Computed values

Crystal  Symmetry  Theory  Fermi-level density of states [per eV per atom]
NbPd9Bi2  P4/mmm  r²SCAN  0.56